First-principles data

compound; case; method; remark; result
dissociation of adsorbed HCOOH into HCOO* and H* on Ru(10-15) bearing 1.2 2,4-dimethylpentadienyl per nm²; 1.69 nm² cell, dmpd: 2,4-dimethylpentadienyl; optB88-vdW//rev-vdW-DF2; the same calculation in rev-vdW-DF2 missed its lab check on clean surfaces' barriers; "E_a from the adsorbed reactant 0.40 eV; reverse barrier referenced to the products adsorbed separately 1.72 eV"
Ir(CH2CHCH2)(CO)3(ads) → Ir(CH2CCH2)(CO)3(ads) + H(ads) on Ir(211) at a CO precoverage of 7.7 nm⁻²; in-plane cell area 1.82 nm²; RPBE//rev-vdW-DF2; "an adsorbed state may be short-lived; it may split as it lands; the reactant is unbound in this method, so this means little; the top lies below the separated reactants or products"; E_a from the adsorbed reactant -0.24 eV